First-principles data

[r2SCAN] MgAg2 in Cmcm, No. 63: enthalpy of formation = -0.15 eV/atom
[r2SCAN] Sr2(PF6)2ClF in C2, No. 5: enthalpy of formation = -3.19 eV/atom
[r2SCAN+rVV10] SnBrF in Pnma, No. 62: enthalpy of formation = -1.66 eV/atom
[r2SCAN+rVV10] RbKNa in Imma, No. 74: enthalpy of formation = 0.02 eV/atom
[r2SCAN+rVV10] LaBi2O3 in P-3m1, No. 164: enthalpy of formation = -2.09 eV/atom
[r2SCAN] LiSnP in P63mc: enthalpy of formation = -0.36 eV/atom
[r2SCAN] Cu3Ge4As7 in R3, No. 146: enthalpy of formation = -0.04 eV/atom
[r2SCAN] Rb2ScNpO6 in Fm-3m: enthalpy of formation = -2.80 eV/atom